First-principles data

PBEsol+SOC run on Fe₃AlGe₂ in P6/mmm, no. 191, magnetic ordering: ferromagnetic finished: magnetic moment = 0.69 μB per atom